GGA-PBEsol predicts that the (110) facet of marcasite iron ditelluride [Pnnm] (11.9 Å thin film) (remark: doubtful) has an average nearest-neighbor distance of 2.495 Å, a slab thickness d between the centres of the outermost atoms of 11.04 Å and a minimum interatomic distance of 2.410 Å.